WIrO6 (space group Fm-3m), Mo substituting for W, 1 in 4 | PBEsol (remark: doubtful: the cells may be in different spin or electronic states, so their differences needn't come from the stated change) | substitution energy E_sub 0.74 eV